trigonal CuLiHBr (P3m1) | PET-MAD-S 1.6 (machine-learned potential) | formation energy -0.40 eV per atom
trigonal AlGa₂SbAs₂ (P3m1) | PBE0 | computed smallest direct gap 1.176 eV